DFT results

crystal  space group  case  functional  remark  formation energy (EF = Eg/2) [eV]
ordered MgSn0.5Si0.5P2  I-4  P vacancy, growth conditions giving the lowest defect formation energy  r²SCAN with HSE06 band edges  -  2.33
ordered MgSe0.2S0.8  I4/mmm  substitutional Li on the Mg site, lattice site 2a (0 0 0), growth environment most favourable for its incorporation  r²SCAN with HSE06 band edges  further charges may be stable  -0.27
Ag2SO3  P21/c  substitutional Cd on the Ag site, Wyckoff site 4e at 0.37, 0.11, 0.56, growth conditions giving the lowest defect formation energy  r²SCAN with HSE06 band edges  -  1.90
CuPt-ordered In2AsP  R3m  As on P's site, in the growth that favours it most  r²SCAN+rVV10 with HSE06 band edges  Its formation energy is below zero at every Fermi level, so either the crystal takes up this defect in bulk, or a competing phase that would limit it isn't listed  -0.18
Pt2SnS6  C2/m  substitutional F on the S site, 4i site, fractional coordinates 0.33, 0, 0.9, growth regime where this defect forms most readily  r²SCAN+rVV10 with HSE06 band edges  -  1.09
SrSc2S4  Pnma  H at an interstitial site, growth conditions giving the lowest defect formation energy  r²SCAN with HSE06 band edges  -  1.40
marcasite FeS2  -  substitutional P on the S site, growth conditions giving the lowest defect formation energy  r²SCAN with HSE06 band edges  further charges may be stable  0.27
ordered CuInTe1.5S0.5  C2  S vacancy, growth conditions giving the lowest defect formation energy  r²SCAN+rVV10 with HSE06 band edges  -  1.32
Bi3GaS6  Cmc21  Bi on the Ga site, growth conditions giving the lowest defect formation energy  r²SCAN+rVV10 with HSE06 band edges  further charges may be stable  1.19
forsterite (Mg2SiO4)  Pnma  interstitial Si, in the growth that favours it most  r²SCAN with HSE06 band edges  further charges may be stable  4.29
Ga5As3S3  Pmm2  substitutional F on the S site, Wyckoff site 1b, x = 0, y = 0.5, z = 0.8, growth conditions minimizing the defect formation energy  r²SCAN with HSE06 band edges  -  0.67
aragonite-type PrBO3  -  substitutional Si on the B site, growth conditions giving the lowest defect formation energy  r²SCAN with HSE06 band edges  -  2.13
Rb2TbScTe4  P2/m  substitutional N on the Te site, 2m site (0.24, 0, 0.7), most favorable growth conditions for the defect  r²SCAN+rVV10 with HSE06 band edges  -  1.90
ordered Sc0.25Al0.75N  Cm  N interstitial, growth conditions giving the lowest defect formation energy  r²SCAN with HSE06 band edges  -  4.24
Ca3BN3  P4/mmm  substitutional La on the Ca site, lattice site 1a (0 0 0), growth environment most favourable for its incorporation  r²SCAN with HSE06 band edges  further charges may be stable  -0.33
brannerite-type ZnV2O6  -  substitutional Cl on the O site, 4i site, fractional coordinates 0.35, 0, 0.89, growth regime where this defect forms most readily  r²SCAN with HSE06 band edges  -  0.67
TlCuThSe3  Cmcm  Y on Th's site, in the growth that favours it most  r²SCAN+rVV10 with HSE06 band edges  -  -0.40
wurtz-stannite Ag2CdSiS4  -  substitutional Li on the Cd site, growth conditions giving the lowest defect formation energy  r²SCAN with HSE06 band edges  further charges may be stable  -0.25
Li4Ca2MgSi2N6  C2/m  Mg vacancy, growth conditions giving the lowest defect formation energy  r²SCAN with HSE06 band edges  further charges may be stable  2.02
Be2SnGeAs4  I-4  interstitial H, in the growth that favours it most  r²SCAN with HSE06 band edges  -  2.01
CsTmZnSe3  Cmcm  substitutional Li on the Zn site, growth conditions giving the lowest defect formation energy  r²SCAN+rVV10 with HSE06 band edges  further charges may be stable  -0.53
ZrS2  R-3m  H at an interstitial site, growth conditions giving the lowest defect formation energy  r²SCAN+rVV10 with HSE06 band edges  -  0.63
Ca2BiO2(AsO4)  Cmc21  substitutional Si on the As site, growth conditions giving the lowest defect formation energy  r²SCAN with HSE06 band edges  further charges may be stable  -0.23
Ba3Al2F12  Pnnm  S on F's site, site 4g at 0.04 0.86 0, in the growth that favours it most  r²SCAN with HSE06 band edges  further charges may be stable  1.95
SnTe  Pnma  O on Te's site, in the growth that favours it most  r²SCAN+rVV10 with HSE06 band edges  -  1.10
KInBr3  P-3  Br vacancy, 6g position, fractional coordinates 0.09, 0.39, 0.12, growth environment where the defect forms most readily  r²SCAN+rVV10 with HSE06 band edges  -  0.36
Cu2HfSe3  C2/m  substitutional N on the Se site, 4i site, fractional coordinates 0.08, 0, 0.83, growth regime where this defect forms most readily  r²SCAN with HSE06 band edges  -  1.57
In3GaP4  P-43m  Si on Ga's site, in the growth that favours it most  r²SCAN with HSE06 band edges  -  0.03
NdCuS2  P21/c  Nd on the Cu site, growth conditions giving the lowest defect formation energy  r²SCAN with HSE06 band edges  -  3.31
B20 RuGe  -  substitutional P on the Ge site, growth conditions giving the lowest defect formation energy  r²SCAN with HSE06 band edges  further charges may be stable  0.48
ordered Mg0.75Zn0.25Se  P-43m  substitutional Er on the Zn site, growth conditions giving the lowest defect formation energy  r²SCAN+rVV10 with HSE06 band edges  -  0.61
Ba2BN2F  Pnma  B vacancy, in the growth that favours it most  r²SCAN with HSE06 band edges  -  0.67